DFT results

Crystal & System & Functional & Remark & Thermochemical threshold at 0 K [eV] \\
\hline
the gas-phase ion-pair formation e⁻ + RuMeF → RuMe⁺ + F⁻ + e⁻ & - & PBE0-D3(BJ)//ωB97X-D3(BJ) & not checked against measurements; a ground state's spin is unsure & 8.73 \\
gas-phase dissociative ionization e⁻ + Ir(NMe2)3 → Ir(NMe2)2⁺ + NMe2 + 2 e⁻ & - & r²SCAN-D4//ωB97X-D3(BJ) & not checked against measurements; a ground state's spin is unsure & 9.83 \\
gas-phase dissociative electron attachment e⁻ + Te(OMe)2 → Te(OMe) + OCH3⁻ & - & PBE0-D3(BJ)//ωB97X-D3(BJ) & not checked against measurements & 0.82 \\
SnF$_{4}$⁻ formation by DEA to SnF$_{4}$·THF with loss of THF in the gas phase & thf: tetrahydrofuran & r²SCAN-D4//ωB97X-D3(BJ) & not checked against measurements & -1.45 \\
gas-phase dissociative ionization e⁻ + ScCl2(OEt) → ScCl2⁺ + OEt + 2 e⁻ & - & B2GP-PLYP-D3(BJ)//ωB97X-D3(BJ) & not checked against measurements; a structure keeps a stray imaginary mode & 12.32 \\
gas-phase dissociative electron attachment e⁻ + SnCl4(NCMe) → SnCl4⁻ + MeCN & NCMe: acetonitrile & B2GP-PLYP-D3(BJ)//ωB97X-D3(BJ) & not checked against measurements & -2.14 \\
the gas-phase dissociative electron attachment e⁻ + SiHF2Br → SiHF2 + Br⁻ & - & CCSD(T)//ωB97X-D3(BJ) & not checked against measurements & 0.96 \\
gas-phase dissociative electron attachment e⁻ + Si(allyl)H3 → SiH3 + allyl⁻ & - & ωB97M-V//ωB97X-D3(BJ) & not checked against measurements & 2.61 \\
gas-phase dissociative ionization e⁻ + Hf(EtCp)(NMe2)2 → Hf(NMe2)2⁺ + EtCp + 2 e⁻ & - & r²SCAN-D4//ωB97X-D3(BJ) & not checked against measurements & 9.79 \\
dissociative electron attachment to gas-phase GeF$_{3}$Br yielding F⁻ and GeF$_{2}$Br & - & r²SCAN-D4//ωB97X-D3(BJ) & not checked against measurements & 1.78 \\
gas-phase dissociative electron attachment e⁻ + RhMeF2 → RhMeF + F⁻ & - & r²SCAN-D4//ωB97X-D3(BJ) & not checked against measurements & 1.14 \\
gas-phase dissociative electron attachment e⁻ + SiH2(nPr) → SiH(nPr)⁻ + H & - & ωB97M-V//ωB97X-D3(BJ) & not checked against measurements & 2.08 \\
the gas-phase dissociative ionization e⁻ + Ru(EtCp)Et(CO) → RuEt(CO) + EtCp⁺ + 2 e⁻ & - & ωB97M-V//ωB97X-D3(BJ) & not checked against measurements; a ground state's spin is unsure & 12.04 \\
gas-phase dissociative electron attachment e⁻ + InMe2Br → InMe2⁻ + Br & - & r²SCAN-D4//ωB97X-D3(BJ) & not checked against measurements & 2.63 \\
gas-phase ion-pair formation e⁻ + TaF5(OMe2) → TaF4(OMe2)⁺ + F⁻ + e⁻ & - & r²SCAN-D4//ωB97X-D3(BJ) & not checked against measurements & 9.25 \\
the gas-phase dissociative ionization e⁻ + InH(NH2) → InH⁺ + NH2 + 2 e⁻ & - & PBE0-D3(BJ)//ωB97X-D3(BJ) & not checked against measurements & 9.56 \\
gas-phase ion-pair formation e⁻ + i-C3F7CN → i-C3F7⁺ + CN⁻ + e⁻ & parent molecule: heptafluoroisobutyronitrile & ωB97M-V//ωB97X-D3(BJ) & not checked against measurements & 10.65 \\
gas-phase electron-impact dissociative ionization WF$_{5}$(NH$_{2}$) + e⁻ → F⁺ + WF$_{4}$(NH$_{2}$) + 2e⁻ & - & r²SCAN-D4//ωB97X-D3(BJ) & not checked against measurements & 22.26 \\
dipolar dissociation (DD) channel e + CoH$_{2}$F → F⁻ + [CoH$_{2}$]⁺ + e (gas phase, rearranged cation) & - & ωB97M-V//ωB97X-D3(BJ) & not checked against measurements; unsure, as CCSD(T) disagrees; a ground state's spin is unsure; a species has a lower, rearranged form & 7.25 \\
the gas-phase dissociative electron attachment e⁻ + ZrH2F2 → ZrH2F⁻ + F & - & CCSD(T)//ωB97X-D3(BJ) & not checked against measurements; a ground state's spin is unsure & 6.23 \\
LuBr⁺ formation from gas-phase LuBr$_{2}$ (e⁻ + LuBr$_{2}$ → LuBr⁺ + Br + 2e⁻) & - & CCSD(T)//ωB97X-D3(BJ) & not checked against measurements & 10.81 \\
gas-phase ion-pair formation e⁻ + MoCpH(CO)2 → MoCp(CO)2⁺ + H⁻ + e⁻ & - & B2GP-PLYP-D3(BJ)//ωB97X-D3(BJ) & not checked against measurements; a ground state's spin is unsure & 9.19 \\
capture of a free electron by vapor-phase Zn(SiH$_{3}$)$_{2}$ with dissociation to Zn(SiH$_{3}$)⁻ + SiH$_{3}$ & - & PBE0-D3(BJ)//ωB97X-D3(BJ) & not checked against measurements & 1.50 \\
gas-phase ion-pair process e⁻ + Bi(SH)$_{3}$ → Bi(SH)$_{2}$⁺ + SH⁻ + e⁻ & - & r²SCAN-D4//ωB97X-D3(BJ) & not checked against measurements & 7.34 \\